Simulation summary

Ti5Co4Cu in P4/mmm, (110) surface, 8.3 Å film | r2SCAN+rVV10 (remark: doubtful) | net magnetic moment μ: 0.07 Bohr magnetons per atom
FeAu4, (101) slab, about 8 Å thick ({551} on the underlying cubic axes), with Cu for the outermost Au | DFT (LDA) | net magnetic moment μ: 0.61 Bohr magnetons per atom
RuZn3, (100) slab, about 7 Å thick, with Li for the outermost Zn | DFT-PBEsol | net magnetic moment μ: 0.06 Bohr magnetons per atom
Mn3Fe8Si5 in Pm-3m | DFT-PBEsol | net magnetic moment μ: 0.56 Bohr magnetons per atom
CoPt2O6, (10-10) slab, about 13 Å thick (on the ordered crystal's own axes), with Se for the outermost O | BEEF-vdW | net magnetic moment μ: 0.40 Bohr magnetons per atom
(0001) hexagonal MnNi3 surface in P6_3/mmc, 6.1 Å film | r2SCAN+rVV10 | net magnetic moment μ: 1.56 Bohr magnetons per atom
tetragonal NaLi2CrO4 in I-42m | HISS | net magnetic moment μ: 0.12 Bohr magnetons per atom
(110) tetragonal FeCo5 surface in P4/mmm, 10.4 Å film | HSE12 | net magnetic moment μ: 2.17 Bohr magnetons per atom